According to DFT (PBEsol), B2 ScAg has a DOS near EF (about ±0.2 eV) of 0.841 states/eV per atom, an average Fermi velocity of 4.430 10⁵ m/s, a polycrystalline shear modulus in the Voigt-Reuss-Hill approximation of 30.71 GPa, a modulus of elasticity (Hill average) of 82.91 GPa, an elastic tensor component C11 of 112.9 GPa and an elastic tensor component C12 of 81.80 GPa. According to DFT (PBEsol), In4PO4I in C2/m (+3% uniaxial strain along [100], other dimensions held) has a DOS near EF (about ±0.2 eV) of 0.353 states/eV per atom, an E(ε) − E(0) of 5.459 meV per atom and a uniaxial stress σ (positive in tension) of 2.994 GPa.